Simulation summary

compound	case	theory	remark	binding energy of the C 1s photoemission line (zero at the Fermi level, calibrated using one measured line) [eV]
bare NiSi(010), in the setting Pnma, whose b is the shortest axis	C atom (bonded to 3 H and Si; one of 6 alike) of intact adsorbed SiMe3(NHSiMe3), coverage 0.44 per nm²	PBEsol ΔSCF on r2SCAN+rVV10 geometries	its lab check passed, but had no case like this; the thin slab distorts; the surface is metastable, as it has a lower form; at best metastable, as a reacted form is lower	284.09